PBEsol+D3(BJ) run on Sb₂Te₃ (antimony telluride) (space group R-3m, #166), 2D sheet, 1 layer thick finished: calculated smallest direct gap = 0.996 eV
PBE run on Hf₂Zr₂NbN₅ (space group R3m, #160), neutral vacant nitrogen site (next to 3 Nb and 3 Zr), supercell size: 40 atoms finished: mean outward shift of the defect site's first shell of neighbours = 0.011 Å, largest shift of a host atom = 0.036 Å
SevenNet-l3i5 (machine-learned potential) run on CoAl₆ (space group I4/mmm, #139) (remark: without LO-TO splitting) finished: highest zone-center phonon frequency = 348 cm⁻¹
LDA run on KRbSn₂O₃ (space group R-3m, #166), neutral vacant tin site, supercell size: 28 atoms finished: largest spin moment on one atom = 0.002 μB
PBE+D3(BJ) run on ReWS₄ (space group Pm, #6), 2D sheet, 1 layer thick finished: work function = 4.39 eV
PBEsol run on ordered Sn₀.₅Ge₀.₅O₂(010) surface (space group P2₁/c, #14), 4.7 Å thick layer (remark: doubtful: it includes the strain energy of another functional's geometry) finished: surface energy = 1.06 J/m²
r2SCAN run on MgScGaO4 (space group R3m) finished: lattice constant a = 3.305 Å, lattice constant c = 25.05 Å, density = 4.268 g/cm³, mean distance to the nearest neighbour = 1.972 Å, shortest distance between two atoms = 1.909 Å
PBEsol run on SrTaNO₂(010) surface (space group Pmc2₁, #26), 23.0 Å thick layer finished: ionization potential = 5.56 eV